Computed values

Q: What does HISS give for interstitial-type Li defect near the boundary of a SiO<sub>2</sub> layer on Si<sub>3</sub>N<sub>4</sub> (3.2 Å into the amorphous SiO2 from interface 2, bonded to 3 O at charge +1) (remark: one site in one model; shallow levels aren't counted)?
A: The stable charge state across the a-Si<sub>3</sub>N<sub>4</sub> band gap is 1 e.